P substituting for Si at the Σ5 (310)[001] symmetric tilt grain boundary in fluorite CoSi2, number of solute atoms per unit GB area = 1.12 nm⁻² | DFT (r2SCAN) (remark: a lower structure may exist) | minimum P-Co distance: 2.16 Å | minimum P-Si distance: 2.34 Å | phosphorus solute charge by Bader partitioning: -1.26 e | increase in normal expansion over the pure, solute-free grain boundary: -0.02 Å